Calculated properties

compound	symmetry	functional	result
rhombohedral Cd4ZnTe5	R3m	r²SCAN+rVV10	principal EFG component Vzz at the Zn site -0.83 ×10²¹ V/m²; EFG asymmetry (Zn) 0.00; magnitude of the Zn quadrupole coupling constant 2.45 MHz; Zn NQR frequency ν_NQR (highest line) 0.734 MHz
Na2Cd(SO4)2	C2/c	r2SCAN meta-GGA	principal EFG component Vzz at the Na site 0.59 ×10²¹ V/m²; EFG asymmetry (Na) 0.57; magnitude of the Na quadrupole coupling constant 1.49 MHz; Na NQR frequency ν_NQR (highest line) 0.783 MHz; principal EFG component Vzz at the Cd site 8.33 ×10²¹ V/m²; EFG asymmetry (Cd) 0.37
tetragonal Sr2Zn7In	P-4m2	r2SCAN meta-GGA	principal EFG component Vzz at the Sr site 1.87 ×10²¹ V/m²; EFG asymmetry (Sr) 0.25; magnitude of the Sr quadrupole coupling constant 13.8 MHz; Sr NQR frequency ν_NQR (highest line) 2.28 MHz; principal EFG component Vzz at the In site -6.59 ×10²¹ V/m²; EFG asymmetry (In) 0.00
orthorhombic ScMgInGa	Pmmm	r2SCAN meta-GGA	principal EFG component Vzz at the Ga site 6.69 ×10²¹ V/m²; EFG asymmetry (Ga) 0.90; magnitude of the Ga quadrupole coupling constant 27.7 MHz; Ga NQR frequency ν_NQR (highest line) 15.6 MHz
rhombohedral Ti4CN3	R-3m	r2SCAN meta-GGA	principal EFG component Vzz at the C site 0.06 ×10²¹ V/m²; EFG asymmetry (C) 0.00
TaV3Ru6	P21/m	r2SCAN meta-GGA	principal EFG component Vzz at the Ta site 7.51 ×10²¹ V/m²; EFG asymmetry (Ta) 0.55; magnitude of the Ta quadrupole coupling constant 576 MHz; Ta NQR frequency ν_NQR (highest line) 119 MHz
tetragonal PuOs2Si2	I4/mmm	r2SCAN meta-GGA	principal EFG component Vzz at the Si site 1.94 ×10²¹ V/m²; EFG asymmetry (Si) 0.00
monoclinic KLa2NbO6	C2/m	r2SCAN meta-GGA	principal EFG component Vzz at the K site 2.05 ×10²¹ V/m²; EFG asymmetry (K) 0.58; magnitude of the K quadrupole coupling constant 2.99 MHz; K NQR frequency ν_NQR (highest line) 1.58 MHz; principal EFG component Vzz at the Nb site 8.94 ×10²¹ V/m²; EFG asymmetry (Nb) 0.04